Computed values

We ran r2SCAN on the (010) facet of rubidium carbide RbC in Pnma (7.0 Å film) (remark: doubtful: it includes the strain energy of another functional's geometry) and found that its E_surf is 0.32 J m-2. We ran MACE-MPA-0 (machine-learned potential) on an intermetallic Sc4Rh5In(101) slab in P4/mmm (12.6 Å film) and found that its E_surf is 1.83 J m-2. We ran HSE06 on an intermetallic Ti2Ru4PtAl3(11-20) slab in R3m (8.5 Å film) (remark: doubtful: it includes the strain energy of another functional's geometry) and found that its E_surf is 2.72 J m-2. We ran r²SCAN+SOC on an intermetallic Sc5Au4In(101) slab in P4/mmm (9.9 Å film) (remark: doubtful: it includes the strain energy of another functional's geometry) and found that its E_surf is 1.48 J m-2. When an intermetallic AgCu4Al2(100) slab in I4/mmm (4.5 Å film) is calculated with vdW-DF2 (remark: doubtful: it includes the strain energy of another functional's geometry), the E_surf is 1.16 J m-2. When the (110) surface of TiTa2 in I4/mmm (7.0 Å film) is calculated with CHGNet 0.3.0 (machine-learned potential), the E_surf is 1.67 J m-2. We ran PBEsol on a S2SeSn6Te3(010) slab in C2/m (6.4 Å film) and found that its E_surf is 0.52 J m-2. We ran PET-MAD-S 1.6 (machine-learned potential) on the (100) facet of calcium platinum palladium phosphide Ca2Pt2Pd2P3 in I-4m2 (8.2 Å film) and found that its E_surf is 1.30 J m-2. We ran HSE06 on the (100) surface of Au4GaSnSb2 in I4/mmm (5.6 Å film) (remark: doubtful: it includes the strain energy of another functional's geometry) and found that its E_surf is 0.41 J m-2. When a wurtzite BrLi(10-10) slab in P6_3mc (14.3 Å film) is calculated with PBEsol, the E_surf is 0.19 J m-2. When a Pb5Se4Te(001) slab in I4/mmm (15.4 Å film) is calculated with HSE06, the E_surf is 0.18 J m-2. We ran vdW-DF2 on the (11-20) facet of yttrium nickel zinc oxide Y2NiZnO6 in R-3 (8.1 Å film) (remark: doubtful: it includes the strain energy of another functional's geometry) and found that its E_surf is 0.98 J m-2. When an intermetallic TiVCrMn(110) slab in F-43m (8.2 Å film) is calculated with MACE-MPA-0 (machine-learned potential), the E_surf is 2.32 J m-2. We ran r2SCAN on a CMo2Si(11-20) slab in P-6m2 (5.9 Å film) and found that its E_surf is 2.43 J m-2. We ran HISS+SOC on the (101) facet of strontium oxide Sr5O4 in I4/m (8.8 Å film) (remark: doubtful: it includes the strain energy of another functional's geometry) and found that its E_surf is 0.63 J m-2. We ran LDA on an intermetallic Au4Ag3Sn2(100) slab in C2/m (17.5 Å film) (remark: doubtful: it includes the strain energy of another functional's geometry) and found that its E_surf is 1.17 J m-2. We ran MEAM (force field) on the (100) surface of PdNi4 in C2/m (7.2 Å film) and found that its E_surf is 1.79 J m-2. We ran PBEsol on the (010) surface of PbSO3 in P21/m (5.3 Å film) and found that its E_surf is 0.30 J m-2. When an intermetallic TiRu2Al(110) slab in P4/mmm (4.3 Å film) is calculated with PBEsol, the E_surf is 2.65 J m-2. We ran PBEsol on an intermetallic CaAg3In(100) slab in I4mm (10.3 Å film) and found that its E_surf is 0.82 J m-2. We ran PBEsol on an intermetallic TiPt(110) slab in P4/mmm (5.9 Å film) and found that its E_surf is 2.40 J m-2. We ran r²SCAN+SOC on a Cl2I4Rb2Tc(110) slab in C2/m (6.1 Å film) (remark: doubtful: it includes the strain energy of another functional's geometry) and found that its E_surf is 0.07 J m-2. When an intermetallic Ti4Mo3(10-11) slab in R-3m (11.3 Å film) is calculated with r²SCAN+SOC (remark: doubtful: it includes the strain energy of another functional's geometry), the E_surf is 2.33 J m-2. When the (001) surface of VMo2 in I4/mmm (9.2 Å film) is calculated with HISS (remark: doubtful: it includes the strain energy of another functional's geometry), the E_surf is 4.32 J m-2.